{"compound": "gas-phase reaction B(NEt2)3 + HF → BF(NEt2)2 + HNEt2", "method": "r2SCAN-D4//PBE0-D3(BJ)", "remark": "not checked against measurements", "reaction enthalpy at 298 K [kJ/mol]": -77.0}